Computed values

We ran hybrid DFT (HSE06) on the IrPdSi<sub>2</sub>(010) surface in P2<sub>1</sub>/m, no. 11 (3.5-Å-thick slab) and found that its calculated band gap is 0.00 eV. When Cu substituting for Zn (6-fold site) in MgZn3Sn2O8 in Imm2 (1 in 6) is calculated with DFT (r2SCAN), the net spin moment of the cell is 1 μB and the largest spin moment on one atom is 0.690 μB. We ran PET-OMAD-S (machine-learned potential) on the neutral B<sub>S</sub> defect in Nb<sub>4</sub>B<sub>2</sub>SnS in P-6m2, no. 187 (pure-element reservoirs, 32-atom supercell) and found that its formation energy is 2.21 eV. When the Li<sub>Pt</sub> defect in 1T-PtSe<sub>2</sub> in P-3m1, no. 164 (1 of 9 replaced) is calculated with DFT (r2SCAN) (remark: doubtful: it includes the strain energy of another functional's geometry), the substitution energy is 0.61 eV. We ran MS2 on Sn<sub>2</sub>Si<sub>3</sub>C<sub>2</sub>Ge<sub>3</sub> in C2, no. 5 and found that its calculated widest gap near the Fermi level is 0.291 eV and its calculated gap between filled and empty levels is 0.291 eV. We ran DFT (r2SCAN) on Si substituting for Ge (site 4 of 5) in Ge5C in P-3m1 (1 in 40) and found that its lattice constant a is 3.778 Å, its lattice constant c is 18.56 Å, its mean distance from the doped site to its 4 nearest neighbours is 2.350 Å and its change in volume per atom is -0.308 %. When Mg2Au3Ag3 in Immm is calculated with r2SCAN-L, the density of states within about 0.2 eV of the Fermi level is 0.288 states/eV per atom. We ran DFT (PBEsol) on Mn<sub>4</sub>C in Pm-3m, no. 221 (remark: doubtful) and found that its net magnetic moment is 0.03 μB/atom. When Nb<sub>2</sub>WSe<sub>2</sub>Te<sub>4</sub> in P3m1, no. 156 is calculated with r2SCAN+rVV10, the lattice constant a is 3.528 Å and the lattice constant c is 21.44 Å. When the (100) surface of UBi2 in P4/nmm (4.4 Å film) is calculated with DFT (PBEsol) (remark: not the ground state), the spin polarisation near the Fermi level is 82.09 % and the largest spin moment on one atom is 1.987 μB. When the Bi<sub>S</sub> defect in ZrSSe in P6<sub>3</sub>mc, no. 186 (1 of 8 replaced) is calculated with r2SCAN+D3(BJ) (remark: doubtful: the moment doesn't fit the electron count, so bands are partly filled on this k-mesh), the net spin moment of the cell is 0.556 μB and the largest spin moment on one atom is 0.218 μB. When a nanosheet of MgMn<sub>2</sub>Cl<sub>6</sub> in C2/m, no. 12 (2 monolayers) is calculated with rVV10 (remark: not the ground state), the electron affinity is 4.76 eV. When TaO<sub>2</sub> in P2<sub>1</sub>/c, no. 14 is calculated with hybrid DFT (HSE06), the formation energy is -2.70 eV/atom. We ran SevenNet-l3i5 (machine-learned potential) on InGa<sub>2</sub>N<sub>2</sub>As in P3m1, no. 156 and found that its formation energy is -0.07 eV/atom. We ran HISS on the (100) surface of BaFeSi3 in I4mm (10.6 Å film) and found that its calculated band gap is 0.00 eV. We ran LAK on the K<sub>2</sub>AgAuS<sub>2</sub>(100) surface in C2/m, no. 12 (12.1-Å-thick slab) and found that its calculated smallest direct gap is 2.235 eV. When a neutral Mg vacancy in MgCdZn2O4 in I-42m (32-atom cell) is calculated with hybrid DFT (HSE06), the calculated widest gap near the Fermi level is 0.983 eV, the calculated gap between filled and empty levels is 0.625 eV, the net spin moment of the cell is 2 μB and the largest spin moment on one atom is 0.418 μB. When the CaCuAs(11-20) surface in P-6m2, no. 187 (10.2-Å-thick slab) is calculated with mBEEF, the electron affinity is 3.73 eV. We ran hybrid DFT (HSE06) on the Zr<sub>2</sub>TaMoC<sub>4</sub>(11-20) surface in R3m, no. 160 (4.8-Å-thick slab) and found that its work function is 3.61 eV. We ran DFT (r2SCAN) on a neutral Pd vacancy (site 2 of 3) in Ba2LaPd4Sn3 in P-4m2 (30-atom cell) and found that its density of states within about 0.4 eV of the Fermi level is 0.601 states/eV per atom. When Ba<sub>3</sub>AsPO<sub>2</sub>Se<sub>6</sub> in P3m1, no. 156 is calculated with MS1 (remark: doubtful: the cell and its end members may not have kept one structure), the energy of mixing from Ba3P2O2Se6 and Ba3As2O2Se6 in the P-3m1 structure is 1.595 meV/atom. We ran MS-B86bl on TiPt<sub>9</sub>Cu<sub>2</sub> in P4/mmm, no. 123 and found that its density of states within about 0.4 eV of the Fermi level is 0.870 states/eV per atom. When the neutral In<sub>Al</sub> defect in InGa<sub>2</sub>AlSb<sub>4</sub> in I-42m, no. 121 (periodic cell with 32 atoms) is calculated with DFT (r2SCAN), the mean outward shift of the defect site's first shell of neighbours is 0.117 Å and the largest shift of a host atom is 0.117 Å. We ran DFT (r2SCAN) on the Zn<sub>Ga</sub> defect in K<sub>2</sub>LiGaF<sub>6</sub> in Fm-3m, no. 225 (1 of 4 replaced) and found that its lattice constant a is 7.932 Å, its mean distance from the doped site to its 6 nearest neighbours is 1.940 Å and its change in volume per atom is 0.254 %. We ran DFT (r2SCAN) on the Ti<sub>3</sub>VCN<sub>3</sub>(11-20) surface in R3m, no. 160 (7.4-Å-thick slab) and found that its density of states within about 0.2 eV of the Fermi level is 0.491 states/eV per atom. We ran hybrid DFT (HSE06) on the neutral Cd<sub>i</sub> defect in Cd<sub>4</sub>Zn<sub>2</sub>Se<sub>5</sub>Te in Cm, no. 8 (periodic cell with 36 atoms) and found that its calculated widest gap near the Fermi level is 0.544 eV and its calculated gap between filled and empty levels is 0.065 eV. We ran hybrid DFT (HSE06) on the neutral C<sub>Ge</sub> defect (site 3 of 6) in Ge<sub>6</sub>Si<sub>5</sub>C<sub>3</sub> in Cm, no. 8 (pure-element reservoirs, 28-atom supercell) (remark: doubtful: it includes the strain energy of another functional's geometry) and found that its formation energy is 1.68 eV. We ran DFT (PBEsol) on Zr<sub>2</sub>CoPt in Pmc2<sub>1</sub>, no. 26 and found that its elastic Debye temperature is 262.5 K. We ran DFT (r2SCAN) on TaGe<sub>2</sub> in P6<sub>2</sub>22, no. 180 and found that its lattice constant a is 4.971 Å and its lattice constant c is 6.742 Å. When it is measured, a = 4.95, c = 6.74 Å (hexagonal). When the (11-20) surface of YRhAl4Ge2 in R-3m (8.2 Å film) is calculated with DFT (r2SCAN), the work function is 4.00 eV. When the La<sub>3</sub>RhSe<sub>2</sub>(110) surface in I4/mmm, no. 139 (12.1-Å-thick slab) is calculated with DFT (PBEsol), the surface energy is 0.63 J/m2. We ran DFT (PBEsol) on MgLaCuGa<sub>2</sub> in I-4m2, no. 119 and found that its formation energy is -0.41 eV/atom.